First-principles data

Task: estimate the r2SCAN+rVV10 result for CHF3 on aminated m-HfO2(001) with 3.8 nm⁻² of bridging NH2 and 3.8 nm⁻² of bridging OH (0.95 intact molecules per nm²) (remark: the surface is metastable, as it has a lower form).
Answer: shortest adsorbate–surface F–Hf distance 2.84 Å, largest adsorption-induced change in C-F bond length 0.026 Å and largest adsorption-induced change in C-H bond length 0.001 Å